Computed values

With PBEsol on HSE06 geometries, we obtain for Sc on Ga's site next to a vacancy of Ga in wurtzite GaN (P63mc) (charge -1, spin 1, about Cs symmetry) a net unpaired spin on all gallium atoms combined of 0.01 electrons, a net unpaired spin on all nitrogen atoms combined of 1.98 electrons and a net unpaired spin on all scandium atoms combined of 0.01 electrons.